Q: What does r2SCAN+rVV10 give for the (110) facet of Hf3MnIr2 (P4/mmm) (4.6 Å film)?
A: The E_vac − E_F is 4.18 eV.

Q: What does v2-sregTM give for the (110) facet of Hf5CoZn4 (P4/mmm) (4.6 Å film)?
A: The E_vac − E_F is 4.20 eV.

Task: estimate the DFT-HSE06 result for a neutral Sn vacancy (VSn) (site 2 of 2) in a sheet of NbSn3S8 (36-atom cell).
Answer: E_vac − E_F 6.86 eV

Task: estimate the BEEF-vdW result for the (110) facet of FeCoNi3 (Cmcm) (13.8 Å film).
Answer: E_vac − E_F 4.73 eV

Task: estimate the HSE06+D3(BJ) result for a sheet of HfTiSe2Te2 (Cm) (2 layers).
Answer: E_vac − E_F 4.96 eV

Task: estimate the DFT-HSE06 result for a (100)-oriented slab of LaIrAl3 (about 9 Å thick, with In for the outermost Al).
Answer: E_vac − E_F 3.89 eV

Q: What does vdW-DF3-opt2 give for the (100) facet of Zn2In3 (P4/mbm) (7.2 Å film)?
A: The E_vac − E_F is 4.25 eV.

Q: What does DFT-PBEsol give for the (100) facet of Mg2YIn3 (Cmmm) (4.5 Å film)?
A: The E_vac − E_F is 3.62 eV.

Q: What does rev-vdW-DF2 give for the (100) facet of BaScAu (P4/nmm) (7.2 Å film)?
A: The E_vac − E_F is 2.74 eV.

Task: estimate the DFT-r2SCAN result for the (11-20) facet of Sc2TeSe (R-3m) (13.8 Å film).
Answer: E_vac − E_F 3.20 eV

Q: What does GAM give for the (0001) facet of La2Pd6B (P-3m1) (5.3 Å film) (remark: doubtful)?
A: The E_vac − E_F is 3.36 eV.

Task: estimate the r2SCAN+SOC result for the (101) surface of TaNb4Mn5 (P4/mmm) (5.9 Å film).
Answer: E_vac − E_F 3.87 eV

Q: What does DFT-PBEsol give for the (110) surface of In2GaTe3 (I4/mmm) (9.1 Å film) (remark: doubtful)?
A: The E_vac − E_F is 4.57 eV.

Q: What does HISS give for a 2D form of NbWS3Se (remark: doubtful)?
A: The E_vac − E_F is 6.23 eV.

Q: What does DFT-PBEsol give for the (10-10) surface of ThPtAl (P-62m) (12.5 Å film)?
A: The E_vac − E_F is 3.09 eV.

Task: estimate the DFT-HSE06 result for the (110) facet of Hf5In3 (P4/mmm) (10.9 Å film).
Answer: E_vac − E_F 3.96 eV

Q: What does DFT-PBEsol give for the (100) facet of YIr2GaSi (P4/nmm) (6.1 Å film)?
A: The E_vac − E_F is 4.37 eV.

Task: estimate the DFT-PBEsol result for the (001) facet of Mn2Ge (I4/mmm) (6.1 Å film).
Answer: E_vac − E_F 4.33 eV

Q: What does OFR2 give for the (101) surface of MoRh3Zn2 (P4/mmm) (10.9 Å film)?
A: The E_vac − E_F is 4.23 eV.

Q: What does r2SCAN+rVV10 give for the (110) facet of TiPdNiSn (F-43m) (6.6 Å film)?
A: The E_vac − E_F is 4.54 eV.

Task: estimate the HSE03 result for the (100) surface of Mg3Zn2 (Immm) (4.4 Å film).
Answer: E_vac − E_F 3.64 eV

Task: estimate the DFT-HSE06 result for the (110) facet of NbMo2 (I4/mmm) (6.7 Å film).
Answer: E_vac − E_F 4.68 eV

Q: What does WC give for the (110) surface of TaPtAl (F-43m) (14.9 Å film)?
A: The E_vac − E_F is 4.07 eV.

Q: What does vdW-DF-cx give for the (100) facet of YZrAs (P4/nmm) (8.1 Å film)?
A: The E_vac − E_F is 3.66 eV.

In experiments on Ru (P63/mmc), the work function is 5.52 eV (single crystal, (0001) face, photoemission).
Task: estimate the HISS result for the (0001) facet of elemental ruthenium (R-3m) (10.7 Å film).
Answer: E_vac − E_F 5.04 eV

Task: estimate the DFT-PBEsol result for the (10-10) facet of GdPdSb (P63mc) (11.8 Å film).
Answer: E_vac − E_F 4.47 eV

Q: What does r2SCAN+rVV10 give for the (001) surface of Y4PdNi (C2/c) (7.7 Å film)?
A: The E_vac − E_F is 3.24 eV.

Q: What does DFT-PBEsol give for the (110) facet of Sr2CaMg3 (P4/mmm) (8.6 Å film)?
A: The E_vac − E_F is 2.98 eV.

Q: What does DFT-PBEsol give for the (10-10) facet of Ti3Mo3Ge2Si (P-62m) (6.0 Å film)?
A: The E_vac − E_F is 4.26 eV.

Q: What does DFT-r2SCAN give for a (11-20)-oriented slab of Ti2InN (about 9 Å thick (on the ordered crystal's own axes), with Sc for the outermost In) (remark: doubtful)?
A: The E_vac − E_F is 3.31 eV.

Task: estimate the DFT-PBEsol result for a (001) film of Sr2TcO4 (about 13 Å thick).
Answer: E_vac − E_F 2.02 eV

Q: What does DFT-HSE06 give for the (10-10) facet of Ti6BP2 (P-62m) (5.6 Å film)?
A: The E_vac − E_F is 3.88 eV.